DFT results

Within r2SCAN, La2YCu6 (P6/mmm) is found to have a copper electric field gradient (V_zz) of 5.84 ×10²¹ V/m², an asymmetry parameter of the electric field gradient at Cu of 0.32, a size of the Cu NMR quadrupolar coupling C_Q of 31.1 MHz and a highest nuclear quadrupole resonance frequency of copper of 15.8 MHz.
Within r2SCAN, V4Al5 (I4/mmm) is found to have a magnetic moment per atom of 0.00 μB per atom.
BaMgAu2Ga (I-4m2) was studied in r2SCAN, where its Ba 5p electron count per atom (filled states) equals 6.0, its mean energy of the filled barium 5p states measured from the Fermi level equals -13.78 eV, its Au 5d electron count per atom (filled states) equals 9.7, its mean energy of the filled gold 5d states measured from the Fermi level equals -4.94 eV, its Ga 4s electron count per atom (filled states) equals 1.6 and its mean energy of the filled gallium 4s states measured from the Fermi level equals -6.07 eV.
Within r2SCAN, V6RuGe (Pm-3) is found to have a density of states at the Fermi level of 0.79 per eV per atom.
V6Mo5As (Immm) was studied in r2SCAN, where its ρ × λ (worst axis) equals 20.5 ×10⁻¹⁶ Ω m².
ZrFeRhGa (F-43m) was studied in r2SCAN, where its magnetic moment per atom equals 0.00 μB per atom.
Within r2SCAN, the Mössbauer signal from 119Sn nuclei in Ag2Ga2Sn (C2/m) is found to have a Sn Mössbauer shift δ (w.r.t. CaSnO3 or SnO2) of 2.48 mm/s, a quadrupole splitting (QS) at the Sn site of 1.53 mm/s, a tin electric field gradient (V_zz) of -18.2 ×10²¹ V/m² and an asymmetry parameter of the electric field gradient at Sn of 0.30.
HfZrSnC (P63mc) was studied in r2SCAN, where its Drude plasma frequency equals 5.02 eV, its RMS Fermi velocity equals 6.61 ×10⁵ m/s, its interconnect figure of merit ρλ equals 14.4 ×10⁻¹⁶ Ω m², its min. plasma freq. equals 3.81 eV, its max. plasma freq. equals 5.52 eV and its product of resistivity and electron mean free path along the most favourable axis equals 12.4 ×10⁻¹⁶ Ω m².
Within r2SCAN+rVV10, Rb3Ag2Br7 (I4/mmm) is found to have a Fermi-level DOS projected onto Ag 4d orbitals (per eV per Ag atom) of 0.29 and a Fermi-level DOS projected onto Br 4p orbitals (per eV per Br atom) of 0.21.
RbUBr4 (C2/c) was studied in HSE06, where its calculated E_gap equals 0.60 eV.
La2AuGa12 (P4/nbm) was studied in r2SCAN, where its La 5d electron count per atom (filled states) equals 2.1, its mean energy of the filled lanthanum 5d states measured from the Fermi level equals -2.79 eV, its La 4f electron count per atom (filled states) equals 0.2, its mean energy of the filled lanthanum 4f states measured from the Fermi level equals -1.60 eV, its Au 5d electron count per atom (filled states) equals 9.4 and its mean energy of the filled gold 5d states measured from the Fermi level equals -6.17 eV.
Within r2SCAN, copper germanium sulfide (Cmc2_1) is found to have a conduction-band effective mass of 0.18 m_e.
PtSn5Se4 (I4/mmm) was studied in r2SCAN+rVV10, where its formation enthalpy equals -0.40 eV/atom.
Within r2SCAN+rVV10 shifted to the HSE06 gap, K4AuHCl2 (P2/m) is found to have a direct optical absorption onset E_onset at 1 μm⁻¹ of 3.67 eV, a calculated absorption onset relative to the band gap of 0.14 eV, a direct optical absorption onset E_onset at 10 μm⁻¹ of 4.12 eV, a direct absorption coefficient at 589 nm of 0.00 per μm and an ideal solar cell efficiency for a 0.5 μm thick absorber with direct absorption only of 0.7 %.
PdAg4Au4 (I4/mmm) was studied in r2SCAN, where its Pd 4d electron count per atom (filled states) equals 9.5, its mean energy of the filled palladium 4d states measured from the Fermi level equals -2.17 eV, its Ag 4d electron count per atom (filled states) equals 9.9, its mean energy of the filled silver 4d states measured from the Fermi level equals -4.56 eV, its Au 5d electron count per atom (filled states) equals 9.8 and its mean energy of the filled gold 5d states measured from the Fermi level equals -4.21 eV.
Within r2SCAN+rVV10, BaYCuTe3 (P2_1/m) is found to have a compression modulus of 39 GPa.